Computed values

We ran PET-MAD-S 1.6 (machine-learned potential) on YScAg2S4 (Cmm2) and found that its volume is 20.6 Å³ per atom.

We ran r2SCAN meta-GGA on TlSe3Cl (R3m) (remark: doubtful: two programs disagree under PBEsol) and found that its density is 4.878 g/cm³.